Computed values

At the Boltzmann equation in the hybrid HSE06 level, CaVO2 (space group R-3m) (temperature: 300) shows a mean width of the phonons, as a share of their frequency, at 300 K by the Boltzmann equation in HSE06 of 0.80 % and a share of the lattice thermal conductivity that is tunnelling between modes at 300 K by the Boltzmann equation in HSE06 of 0.43 %. According to Boltzmann equation in the hybrid HSE06, Ca2V3O8 (space group C2/m) (temperature: 300) has a mean width of the phonons, as a share of their frequency, at 300 K by the Boltzmann equation in HSE06 of 4.18 % and a share of the lattice thermal conductivity that is tunnelling between modes at 300 K by the Boltzmann equation in HSE06 of 12.50 %. At the Boltzmann equation in the hybrid HSE06 level, K2PtAs2 (space group Cmcm) (temperature: 300) shows a mean width of the phonons, as a share of their frequency, at 300 K by the Boltzmann equation in HSE06 of 9.30 %. According to Boltzmann equation in the hybrid HSE06, Li4V3OF11 (space group P1) has a mean width of the phonons, as a share of their frequency, at 300 K by the Boltzmann equation in HSE06 of 8.94 %. According to Boltzmann equation in the hybrid HSE06, Ni2Mn3O8 (space group C2/m) (temperature: 300) has a mean width of the phonons, as a share of their frequency, at 300 K by the Boltzmann equation in HSE06 of 0.92 % and a share of the lattice thermal conductivity that is tunnelling between modes at 300 K by the Boltzmann equation in HSE06 of 1.24 %. At the Boltzmann equation in the hybrid HSE06 level, CaCrF6 (space group R-3) shows a mean width of the phonons, as a share of their frequency, at 300 K by the Boltzmann equation in HSE06 of 15.50 %. According to Boltzmann equation in the hybrid HSE06, cubic europium(II) fluoride (temperature: 300) has a mean width of the phonons, as a share of their frequency, at 300 K by the Boltzmann equation in HSE06 of 4.74 % and a share of the lattice thermal conductivity that is tunnelling between modes at 300 K by the Boltzmann equation in HSE06 of 4.03 %. At the Boltzmann equation in the hybrid HSE06 level, NaLiSi2O5·2H2O (space group C2/c) shows a mean width of the phonons, as a share of their frequency, at 300 K by the Boltzmann equation in HSE06 of 8.78 %. According to Boltzmann equation in the hybrid HSE06, GaZrSe (space group P4/nmm) (temperature: 300, grain: 1) has a mean width of the phonons, as a share of their frequency, at 300 K by the Boltzmann equation in HSE06 of 1.20 % and a share of the lattice thermal conductivity that is tunnelling between modes at 300 K by the Boltzmann equation in HSE06 of 3.00 %. According to Boltzmann equation in the hybrid HSE06, MnPt2Se6 (space group C2/m) (temperature: 300) has a mean width of the phonons, as a share of their frequency, at 300 K by the Boltzmann equation in HSE06 of 2.92 % and a share of the lattice thermal conductivity that is tunnelling between modes at 300 K by the Boltzmann equation in HSE06 of 4.28 %. At the Boltzmann equation in the hybrid HSE06 level, Mg3NiO4 (space group Pm-3m) (temperature: 300) shows a mean width of the phonons, as a share of their frequency, at 300 K by the Boltzmann equation in HSE06 of 0.94 % and a share of the lattice thermal conductivity that is tunnelling between modes at 300 K by the Boltzmann equation in HSE06 of 1.71 %. According to Boltzmann equation in the hybrid HSE06, CaMo2O4 (space group Fd-3m) (temperature: 300) has a mean width of the phonons, as a share of their frequency, at 300 K by the Boltzmann equation in HSE06 of 6.76 %. At the Boltzmann equation in the hybrid HSE06 level, alpha-Li4Zn(PO4)2 (temperature: 300) shows a mean width of the phonons, as a share of their frequency, at 300 K by the Boltzmann equation in HSE06 of 2.10 % and a share of the lattice thermal conductivity that is tunnelling between modes at 300 K by the Boltzmann equation in HSE06 of 8.00 %. According to Boltzmann equation in the hybrid HSE06, Na2ZnSiTe4 (space group I-42m) has a mean width of the phonons, as a share of their frequency, at 300 K by the Boltzmann equation in HSE06 of 16.29 %. According to Boltzmann equation in the hybrid HSE06, NiAu2GeO4 (space group P2/m) (temperature: 300) has a mean width of the phonons, as a share of their frequency, at 300 K by the Boltzmann equation in HSE06 of 1.17 % and a share of the lattice thermal conductivity that is tunnelling between modes at 300 K by the Boltzmann equation in HSE06 of 0.85 %. At the Boltzmann equation in the hybrid HSE06 level, La2Zn2O5 (space group Pnma) shows a mean width of the phonons, as a share of their frequency, at 300 K by the Boltzmann equation in HSE06 of 10.15 %.